First-principles data

Calculations on a surface O atom (bonded to H and Si, and to Al of the adsorbate; 0.5 Å below the adsorbate-free surface's top heavy atom) beside the adsorbed product of the step O-H* + O-AlMeCl* → (O)2AlCl* + CH4 (earlier: AlMe2Cl monomer binds at O-H and loses Me as CH4) on amorphous SiO2 with 4.1 OH per nm² (coverage 0.69 per nm²) with r2SCAN+rVV10 (remark: one small patch, and a learned potential made the glass; the surface is metastable, as it has a lower form; the product may have lower forms) yield an O-H bond distance of 0.97 Å, an O-Si bond distance of 1.72 Å and a surface–adsorbate O–Al bond length of 1.98 Å.